Calculated properties

Crystal	Space group	Theory	Remark	ΔEf [eV atom⁻¹]
AuInSSe	R3m	PBE+D3(BJ)	doubtful: it includes the strain energy of another functional's geometry	-0.26
trigonal Cd2SSe	#156	SevenNet-0 (machine-learned potential)	-	-0.63
Mg7PbSe6Te2	Amm2	r2SCAN meta-GGA	doubtful: it includes the strain energy of another functional's geometry	-1.22
rhombohedral PbSnSe3	#160	DFT-LDA	doubtful: it includes the strain energy of another functional's geometry	-0.33
monoclinic TiNb5W2C4	#6	AM05	-	-0.50
hexagonal HfW4C5	#187	r2SCAN meta-GGA	doubtful: it includes the strain energy of another functional's geometry	-0.19
trigonal Cd3S2Se	#156	r2SCAN meta-GGA	doubtful: it includes the strain energy of another functional's geometry	-0.79
monoclinic Hf3CN2	#11	DFT (PBEsol)	-	-1.71
monoclinic MgZn3O4	#9	PW91	doubtful: it includes the strain energy of another functional's geometry	-1.78
hexagonal Pd3Ir3GeSi2	#174	DFT (PBEsol)	-	-0.49
trigonal Hf2TiS6	#164	PBE+D3(BJ)	-	-1.58
cubic Na2TlIn	#216	MS2	doubtful: it includes the strain energy of another functional's geometry	-0.14